Simulation summary

gas-phase DEA reaction PtF2 + e⁻ → PtF + F⁻ by PBE0-D3(BJ)//ωB97X-D3(BJ) (remark: not checked against measurements) => thermochemical reaction threshold ΔE(0 K) 1.29 eV
α-PbO2-type TiO2 with 1 Hf for Ti in 8 formula units, stress-free by r2SCAN+rVV10 (remark: this method missed its lab check; these methods wrongly put other TiO2 phases below rutile; the α-PbO2-type cell's phonons weren't tested) => total energy with respect to the rutile phase -41.4 meV per formula unit
HfF4(100), reaction Hf* + 4 F* + 4 HI(g) → Hf vacancy + HfI4(g) + 4 HF(g) at a top Hf atom (originally bonded to 6 F), 1.52 nm² cell by r2SCAN+rVV10 (remark: this method missed its lab check on which materials etch) => net reaction energy per atom removed 4.95 eV
AlN (aluminum nitride) (space group P63mc, no. 186), 1/3[-12-10](10-10) slip, for the 1.79 Å interplanar gap, with 10×10²⁰ valence-band holes per cubic centimetre by r2SCAN meta-GGA => modulus of the Burgers vector for this slip 3.107 Å
gaseous ZrEtCl3, name: trichloro(ethyl)zirconium by ωB97X-D3(BJ) => distance from the zirconium centre to a ligand carbon atom 2.166 Å, distance from the zirconium centre to a ligand chlorine atom 2.333 Å, C-Zr-Cl bond angle 105 deg, smallest Cl–Zr–Cl bond angle 113 deg, max. bond angle Cl-Zr-Cl 114 deg
aqueous [Ni(C7H4O3)(H2O)4] complex, octahedral, triplet, ligand bound by 1 carboxyl O and 1 phenolic O; ligand, in any protonation state: salicylate by ωB97M-V/SMD//B3LYP-D4 with no outer waters => IAO partial charge of Ni 1.38 e, intrinsic atomic orbital charge on the salicylate ligand -1.70 e, mean IAO charge of the aqua ligands 0.08 e, most positive IAO partial charge among the hydrogen atoms 0.431 e, electron spin population at the nickel centre 1.76
In-Ga-Zn oxide (amorphous, 1:3:6 metal atomic ratio), Zn atom (bonded to 4 O; 3.74 Å from the defect) at an O vacancy holding one H (charge -1; as H on metal; the missing O was bonded to 2 Ga and 2 Zn; nearest metals Ga at 1.8 Å, Ga at 2.2 Å, Zn at 2.4 Å, Zn at 2.6 Å and Zn at 2.9 Å) by r2SCAN meta-GGA (remark: not checked against measurements; a learned potential made the glass; metals trap two of the electrons, and in HSE06 such forms are almost never as stable as charge +1; without the cell's charged background, about 0.2 eV higher per unit of positive charge; with the core hole its sign may differ) => ΔEB(Zn 1s, initial state) with respect to the pristine-film Zn average 0.08 eV, initial-state ΔBE(Zn 1s) vs. the same atom without the defect -0.21 eV
In-Ga-Zn oxide (amorphous, 2:1:1 metal atomic ratio), In atom (bonded to 6 O at 2.15 to 2.27 Å), quenched structure 7, no defects by LAK on r2SCAN geometries (remark: such values missed their lab check, which had only other elements; a learned potential made the glass) => C_Q(¹¹⁵In) -139 MHz